crystal  symmetry  case  functional  remark  result
Ta3W2Mo  Pm  neutral W vacancy (8-fold site), 36-atom cell  HSE  -  near-Fermi-level density of states (DOS, window half-width ≈ 0.4 eV) 0.691 states/eV per atom
MgPSe3  R-3  2D form, 1 layer  optB86b-vdW  -  EA 3.90 eV
NbVW  Imma  neutral Vac_W defect, 36-atom cell, from the pure elements  GGA-PBEsol  -  formation enthalpy 3.63 eV
Ba2F2BrI  P4mm  neutral H_i defect, 24-atom cell  HSE  doubtful: two programs disagree under PBEsol  highest spin moment of any atom 0.679 μB
Ta2RuCoSi2(11-20) surface  R-3m  3.9 Å film  PET-OMat-S (machine-learned potential)  -  specific surface energy 1.86 J m⁻²
ordered MoS0.5Te1.5  Pmn21  2D form, 2 layers  evGW0@r²SCAN  -  calculated smallest direct gap 1.286 eV
TiNb2Ru6Al3  I4/mmm  neutral V_Ru defect (next to 4 Al and 4 Nb), 24-atom cell, from the pure elements  rev-vdW-DF2  doubtful: it includes the strain energy of another functional's geometry  formation enthalpy 2.21 eV
Sc8AgGa2  C2/m  (110) surface, 8.9 Å film  r²SCAN  -  near-Fermi-level density of states (DOS, window half-width ≈ 0.2 eV) 1.290 states/eV per atom